DFT results

## MgTl2C2 (space group No. 164)
DFT-PBE results
volume: 17.5 Å³/atom